Simulation summary

With DFT (r2SCAN), we obtain for Sc2S2Se in Immm (+2% uniaxial strain along [001]) a longest Sc–neighbour distance in the first coordination sphere of 2.714 angstrom and a ⟨ε⊥⟩ of -0.342 %.
With HSE06+D3(BJ), we obtain for TaW₃Se₇Te in P3m1 a theoretical band gap Eg of 0.00 eV.
With SevenNet-0 (machine-learned potential), we obtain for KAgZn₃S₄ in Cm a cell volume per atom of 22.3 Å^3/atom.
With DFT (r2SCAN), we obtain for MnCo₅Pt₂ in I4/mmm a total magnetic moment per atom of 1.77 Bohr magnetons per atom.
Calculations on YNiHgGe₂ in I-4m2 ((001) plane strained biaxially by +1.5%) with DFT (r2SCAN) yield a (001) out-of-plane strain of -1.533 %.
With DFT (r2SCAN), we obtain for BaYZn₄ in Immm a density of electronic states g(E) within roughly 0.2 eV on either side of the Fermi level of 0.694 states/eV per atom.
With DFT (r2SCAN), we obtain for B₂NAs in I-42d (lattice parameters set to B₂NP values) a ⟨dNN⟩ of 1.702 angstrom and a mean distance between the arsenic site and the 4 closest atoms of 1.978 angstrom.
With LDA (VWN), we obtain for Be₂Hg₂STe₃ in Pmm2 (remark: doubtful: the gap is so narrow that the bands may be crossed or inverted) a theoretical minimum direct band gap of 0.089 eV.
With MACE-MPA-0 (machine-learned potential), we obtain for MgCdHg₂Te₄ in Cm a polycrystalline shear modulus in the Voigt-Reuss-Hill approximation of 13.22 GPa, a polycrystalline Young's modulus (Hill) of 35.19 GPa, a Poisson's ratio (Voigt–Reuss–Hill average) of 0.331, a polycrystalline P-wave velocity of 2.957 km/s, a transverse elastic wave velocity in the polycrystal of 1.487 km/s and a Debye temperature ΘD from the average sound velocity of 149.8 K.
Calculations on YAlGe in P-6m2 with DFT (r2SCAN) yield a density of electronic states g(E) within roughly 0.2 eV on either side of the Fermi level of 0.174 states/eV per atom, a mean carrier speed at the Fermi energy of 4.158 10⁵ m/s, a Drude ħω_p (rms average over x, y and z) of 2.295 eV, a c-axis unscreened plasma energy of 2.295 eV, a direction-averaged ρλ of 49.69 10⁻¹⁶ Ω m² and a basal-plane resistivity scaling figure of merit (ρ0λ) of 50.77 10⁻¹⁶ Ω m².
Calculations on SiN2 in Pa-3 (-2% uniaxial strain along [111]) with GFN1-xTB (tight binding) yield a cell volume per atom of 7.6 Å^3/atom.
With PET-OMat-S (machine-learned potential), we obtain for AgCuZnSiSe₄ in I-4 a heat of formation of -0.37 eV atom⁻¹.
Calculations on CsRb3Au2HCl in Pm with PET-OMat-S (machine-learned potential) yield a transverse elastic wave velocity in the polycrystal of 1.136 km/s and a Debye temperature ΘD from the average sound velocity of 109.6 K.
Calculations on NbNi₆Ge in P-6m2 with SevenNet-l3i5 (machine-learned potential) (remark: without LO-TO splitting) yield an ω_max(Γ) of 303 cm^-1.
With DFT (r2SCAN), we obtain for KNaNb2O6 in Pm (-1.5% biaxial strain in the (001) plane) a (001) out-of-plane strain of 2.246 %.
With DFT (PBEsol), we obtain for Zn₂Sc₃InO₈ in R-3m a static dielectric constant of 15.4.